[r²SCAN] triclinic yttrium hafnium oxide Y4Hf3O12 (P-1, no. 2): elastic constant (C24) = 8.6 GPa, elastic constant (C25) = -8.7 GPa, elastic constant (C26) = -1.1 GPa, elastic constant (C34) = 3.1 GPa, elastic constant (C35) = 23.2 GPa, elastic constant (C36) = -13.6 GPa
[r²SCAN] monoclinic RbC4N5 (P2_1/c, no. 14): elastic constant (C44) = 3.4 GPa, elastic constant (C55) = 8.6 GPa, elastic constant (C66) = 4.1 GPa, elastic constant (C15) = 8.4 GPa, elastic constant (C25) = 1.7 GPa, elastic constant (C35) = 4.0 GPa
[r2SCAN+rVV10] Li2BeSiTe4 (I-4): elastic constant (C16) = -0.8 GPa
[r²SCAN] hexagonal barium tin oxide BaSn3O4 (P-62c, no. 190): elastic constant (C11) = 52.3 GPa, elastic constant (C12) = 30.8 GPa, elastic constant (C13) = 19.8 GPa, elastic constant (C33) = 135 GPa, elastic constant (C44) = 33.9 GPa
[r²SCAN] tetragonal NbAgAu2 intermetallic (P4/mmm, no. 123): elastic constant (C11) = 197 GPa, elastic constant (C12) = 114 GPa, elastic constant (C13) = 133 GPa, elastic constant (C33) = 190 GPa, elastic constant (C44) = 63.3 GPa, elastic constant (C66) = 30.3 GPa
[r²SCAN] orthorhombic YRuGa4 intermetallic (Pmma, no. 51): elastic constant (C44) = 70.0 GPa, elastic constant (C55) = 56.1 GPa, elastic constant (C66) = 67.9 GPa
[r2SCAN+rVV10] RbLi(NH2)2 (Pnma): elastic constant (C44) = 16.6 GPa, elastic constant (C55) = 20.6 GPa, elastic constant (C66) = 14.2 GPa
[r²SCAN] orthorhombic IrPd intermetallic (Pmmn, no. 59): elastic constant (C44) = 142 GPa, elastic constant (C55) = 80.5 GPa, elastic constant (C66) = 171 GPa
[r²SCAN] orthorhombic Cu6Y2Sr2Ba2O13 (Fmm2, no. 42): elastic constant (C44) = 37.7 GPa, elastic constant (C55) = 26.7 GPa, elastic constant (C66) = 82.8 GPa
[r2SCAN+rVV10] alpha-arsenic telluride (C2/m, no. 12): elastic constant (C11) = 39.5 GPa, elastic constant (C12) = 8.2 GPa, elastic constant (C13) = 8.9 GPa, elastic constant (C22) = 92.6 GPa, elastic constant (C23) = 25.6 GPa, elastic constant (C33) = 43.2 GPa
[r2SCAN+rVV10] BiSe2 (C2/m): elastic constant (C11) = 43.6 GPa, elastic constant (C12) = 16.6 GPa, elastic constant (C13) = 13.1 GPa, elastic constant (C22) = 65.1 GPa, elastic constant (C23) = 5.5 GPa, elastic constant (C33) = 28.8 GPa
[r²SCAN] Mg3AgAl3Ge2 (P-62m): elastic constant (C11) = 134 GPa, elastic constant (C12) = 52.3 GPa, elastic constant (C13) = 38.4 GPa, elastic constant (C33) = 146 GPa, elastic constant (C44) = 32.0 GPa
[r²SCAN] monoclinic titanium nickel germanide TiNi4Ge (C2/m, no. 12): elastic constant (C44) = 64.8 GPa, elastic constant (C55) = 53.9 GPa, elastic constant (C66) = 74.3 GPa, elastic constant (C15) = 37.2 GPa, elastic constant (C25) = -37.4 GPa, elastic constant (C35) = 6.4 GPa
[r²SCAN] monoclinic calcium copper ruthenium oxide Ca2CuRuO6 (P2_1/c, no. 14): elastic constant (C11) = 245 GPa, elastic constant (C12) = 121 GPa, elastic constant (C13) = 116 GPa, elastic constant (C22) = 249 GPa, elastic constant (C23) = 120 GPa, elastic constant (C33) = 269 GPa
[r²SCAN] orthorhombic Ba2Pt3Zn intermetallic (Pmm2, no. 25): elastic constant (C11) = 128 GPa, elastic constant (C12) = 37.0 GPa, elastic constant (C13) = 79.9 GPa, elastic constant (C22) = 81.3 GPa, elastic constant (C23) = 42.1 GPa, elastic constant (C33) = 129 GPa
[r²SCAN] tetragonal Sr2Ag4InGa3 intermetallic (P-4m2, no. 115): elastic constant (C11) = 88.7 GPa, elastic constant (C12) = 31.2 GPa, elastic constant (C13) = 54.1 GPa, elastic constant (C33) = 87.9 GPa, elastic constant (C44) = 26.0 GPa, elastic constant (C66) = 19.0 GPa
[r²SCAN] orthorhombic Ba2PtSn3 intermetallic (Pmm2, no. 25): elastic constant (C11) = 75.1 GPa, elastic constant (C12) = 18.9 GPa, elastic constant (C13) = 54.3 GPa, elastic constant (C22) = 58.8 GPa, elastic constant (C23) = 16.7 GPa, elastic constant (C33) = 98.0 GPa
[r²SCAN] orthorhombic lutetium monosilicide (Cmcm, no. 63): elastic constant (C44) = 51.5 GPa, elastic constant (C55) = 117 GPa, elastic constant (C66) = 65.9 GPa
[r2SCAN+U] triclinic zinc iron fluoride ZnFeF5 (P-1, no. 2): elastic constant (C11) = 109 GPa, elastic constant (C12) = 57.7 GPa, elastic constant (C13) = 45.2 GPa, elastic constant (C22) = 81.5 GPa, elastic constant (C23) = 45.9 GPa, elastic constant (C33) = 128 GPa
[r2SCAN+rVV10] Ba5Bi2O2 (C2/m): elastic constant (C11) = 56.5 GPa, elastic constant (C12) = 7.8 GPa, elastic constant (C13) = 14.9 GPa, elastic constant (C22) = 63.1 GPa, elastic constant (C23) = 30.6 GPa, elastic constant (C33) = 47.3 GPa
[r²SCAN] monoclinic SrMg3Sn2 intermetallic (C2/m, no. 12): elastic constant (C44) = 24.7 GPa, elastic constant (C55) = 22.8 GPa, elastic constant (C66) = 18.3 GPa, elastic constant (C15) = -6.0 GPa, elastic constant (C25) = 4.3 GPa, elastic constant (C35) = 3.7 GPa
[r²SCAN] Na2Al(OH)4Cl (P4/nmm): elastic constant (C11) = 54.2 GPa, elastic constant (C12) = 23.0 GPa, elastic constant (C13) = 26.9 GPa, elastic constant (C33) = 54.5 GPa, elastic constant (C44) = 26.2 GPa, elastic constant (C66) = 17.1 GPa
[r2SCAN+rVV10] C14H14CuN4O8 (P-1): elastic constant (C24) = 0.8 GPa, elastic constant (C25) = -2.9 GPa, elastic constant (C26) = -2.0 GPa, elastic constant (C34) = -10.6 GPa, elastic constant (C35) = -8.3 GPa, elastic constant (C36) = -0.4 GPa
[r²SCAN] orthorhombic trimanganese silicide (Pmmn, no. 59): elastic constant (C11) = 250 GPa, elastic constant (C12) = 16.4 GPa, elastic constant (C13) = 48.0 GPa, elastic constant (C22) = 301 GPa, elastic constant (C23) = 56.4 GPa, elastic constant (C33) = 225 GPa